First-principles data

PBEsol predicts that a neutral Ti vacancy in TiNiSi4 in R-3m (24-atom cell, from the pure elements) has a defect formation enthalpy ΔHf of 2.70 eV.
PBEsol gives a neutral gold interstitial in PtAu in R-3m, No. 166 (32-atom cell, Au-rich growth conditions) (remark: doubtful: two programs disagree under PBEsol) a defect formation enthalpy ΔHf of 6.05 eV.
WC gives a neutral rhodium interstitial in BaSrRh4Ge4 in C2/m, No. 12 (30-atom supercell, referenced to the pure elements) (remark: doubtful: it includes the strain energy of another functional's geometry) a defect formation enthalpy ΔHf of 1.57 eV.
PET-OMat-S (machine-learned potential) predicts that a neutral tin monovacancy in Cs2SnCl6 in Fm-3m, No. 225 (36-atom supercell, referenced to the pure elements) has a defect formation enthalpy ΔHf of 8.42 eV.
rev-vdW-DF2 predicts that a neutral Bi-on-Sb antisite in a sheet of GeBiSbSe4 (28-atom cell, from the pure elements) has a defect formation enthalpy ΔHf of -0.27 eV.
MACE-MPA-0 (machine-learned potential) predicts that a neutral tungsten monovacancy (14-fold site) in NbW2Mo2 in I4mm, No. 107 (25-atom supercell, referenced to the pure elements) has a defect formation enthalpy ΔHf of 3.13 eV.
LAK gives a neutral magnesium monovacancy (site 3 of 3) in Mg7Al in P-6m2, No. 187 (48-atom cell, Al-rich growth conditions) (remark: doubtful: it includes the strain energy of another functional's geometry) a defect formation enthalpy ΔHf of 0.79 eV.
WC gives a neutral potassium monovacancy in KCu4S3 in P4/mmm, No. 123 (32-atom supercell, referenced to the pure elements) (remark: doubtful: it includes the strain energy of another functional's geometry) a defect formation enthalpy ΔHf of 2.91 eV.